compound & space group & functional & F_vib(50 K) [meV/atom] & F_vib(100 K) [meV/atom] & F_vib(200 K) [meV/atom] & F_vib(298 K) [meV/atom] & F_vib(600 K) [meV/atom] & F_vib(1000 K) [meV/atom] \\
\hline
Ag2BaSiSe4 & I222 & r²SCAN+rVV10 & 25 & 18 & -10 & -48 & -209 & -482 \\